According to LAK, PtCuGa4 (P4/mmm, tetragonal) has an E_f of -0.36 eV/atom.